Computed values

Task: estimate the r2SCAN meta-GGA result for V5Fe4Co in P4/mmm.
Answer: unscreened Drude plasma frequency ħω_p 3.89 eV, minimum principal-axis bare plasma energy ħω_p,min 2.85 eV, lowest plasmon energy 16.04 eV, absorptance averaged over the solar spectrum in the opaque limit 41 %, light transmittance τv of a 10 nm layer 20 % and hyperbolic bandwidth 0.00 eV

Task: estimate the r2SCAN meta-GGA result for Al5V2 in P4/mbm.
Answer: magnetic moment per atom 0.00 μB/atom

Task: estimate the r2SCAN meta-GGA result for K2LaCdF8 in Pmmm.
Answer: magnetic moment per atom 0.08 μB/atom

Task: estimate the r2SCAN+rVV10 result for Bi2PdBa4Sb2 in C2/m.
Answer: effective mass of electrons 0.79 m₀

Task: estimate the r2SCAN meta-GGA result for ZnMg3Sr2Ge4 in P-4m2.
Answer: magnitude of e²qQ/h at the Zn site 0.403 MHz and Zn NQR frequency ν_NQR (highest line) 0.121 MHz

Task: estimate the r2SCAN shifted to the HSE06 gap result for Rb3NaPb4 in Cmcm.
Answer: theoretical absorption onset energy minus bandgap 0.36 eV, direct absorption edge (α = 10 μm⁻¹) 1.05 eV, absorption coefficient at 589 nm from direct transitions 56 per μm and ideal solar cell efficiency for a 0.5 μm thick absorber with direct absorption only 11.6 %

Q: What does r2SCAN meta-GGA give for Ta7P4 in C2/m?
A: The bare plasma frequency ωpl is 2.63 eV, the RMS Fermi velocity is 2.96 ×10⁵ m/s, the product of resistivity and mean free path is 22.6 ×10⁻¹⁶ Ω m², the minimum plasma energy ħω_p is 2.50 eV, the largest intraband plasma frequency is 2.89 eV and the ρ × λ (best axis) is 19.5 ×10⁻¹⁶ Ω m².

Q: What does r2SCAN meta-GGA give for Zr3BBi in Cmcm?
A: The occupation n_6p per Bi atom is 3.6 and the mean energy of the filled bismuth 6p states measured from the Fermi level is -3.32 eV.